DFT results

a shorted capacitor of polar (Pca21) Hf0.5Zr0.5O2 (001) between N-ended TiN(111) electrodes, 8 cation planes thick, ordered alloy, rock-salt TiN strained to fit the film, abrupt single-domain model, polarization counted from cubic fluorite, with 1/2 O added for each outermost cation at its top interface, polarized away from the top interface / PBEsol with a finer k-mesh on r2SCAN+rVV10 geometries (remark: not checked against measurements; an electrode reconstructed; an electrode reconstructed in the reference capacitor; includes any change in the interface's reconstruction) / energy relative to the stoichiometric interface (O2 reference at 0 K, uncorrected): -3.25 eV per O added